{"formula": "Mg on Hf's site in a stack of amorphous HfO2 between TiN(001) electrodes with 5.2 more O per nm²", "case": "3.1 Å from the electrode's outer plane at interface 1, in the amorphous HfO2, at a site bonded to 1 N + 7 O, 8.6×10¹³ per cm²", "xc": "DFT (r2SCAN)", "remark": "one site in one model", "number of electrons donated to the metal gate by the defect, Bader partitioning": -0.70, "d_min of the Mg atom (bond to O) [Å]": 1.91, "q_B(Mg), the net Bader charge [e]": 1.77}